First-principles data

compound & space group & case & functional & cell length a [angstrom] & unit-cell edge length b [angstrom] & cell length c [angstrom] & mass density [g cm⁻³] & average distance from each atom to its closest neighbor [angstrom] & shortest Hg–X distance (X in the first shell) [angstrom] \\
\hline
ordered Hg$_{0.5}$Zn$_{0.5}$S & Cm & uniaxial strain ∥ [010]: +3% & r2SCAN meta-GGA & 14.66 & 4.087 & 9.525 & 5.992 & 2.412 & 2.517 \\